Simulation summary

Crystal & Symmetry & System & Theory & Remark & Result \\
\hline
Al$_{3}$InAs$_{4}$ & P$\bar{4}$3m, #215 & substitutional Li on the Al site (LiAl), atomically ordered alloy & HSE & this charge state isn't settled & shortest Li–As bond length, q = +1 2.55 angstrom; off-centre displacement of the Li atom at charge +1 0.19 angstrom \\
Al$_{8}$SbAs$_{7}$ & F$\bar{4}$3m, #216 & Li in an interstitial position (Li$_{i}$), atomically ordered alloy & HSE & - & shortest Li–As bond length, q = +1 2.48 angstrom \\